Task: estimate the LDA result for AgAsF₄ [Pmn2₁].
Answer: calculated energy band gap 2.05 eV